First-principles data

Task: estimate the r2SCAN result for He interstitial migration in tungsten carbide (P-6m2) (at the highest saddle for diffusion along [001], He next to 3 C and 6 W).
Answer: minimum He-C distance 1.81 Å, minimum He-W distance 2.24 Å, distance from He to the nearest ideal C lattice site 1.68 Å and jump length λ of the helium atom 2.84 Å